{"formula": "VCu", "sg": "Pm-3m", "xc": "rev-vdW-DF2", "density of states within about 0.2 eV of the Fermi energy [states/eV per atom]": 1.049, "average electron speed at the Fermi level [10⁵ m/s]": 2.206}
{"formula": "tetragonal Fe₃Co₄Si", "sg": "P4/mmm", "xc": "PBEsol+SOC", "density of states within about 0.2 eV of the Fermi energy [states/eV per atom]": 0.781, "maximum local spin moment [μB]": 2.730, "largest single-atom μ_orb (magnitude) [μB]": 0.060}